- orthorhombic TaNb3N4 [Pmm2]: PBEsol computed electronic band gap 0.4 eV
- Sr2HfSnO6 [I4/m], -1% biaxial strain in the (001) plane: RPBE computed electronic band gap 4.5 eV
- trigonal RuRhCo2 [P3m1], -1.5% (0001) biaxial strain: rSCAN computed electronic band gap 0.0 eV
- rhombohedral YCu3Te3 [R-3], using the YCu3Se3 cell parameters: LDA computed electronic band gap 0.0 eV; vs measured: unstrained YCu3Te3 (trigonal, P-3): band gap 0.72 eV (thermal gap from conductivity)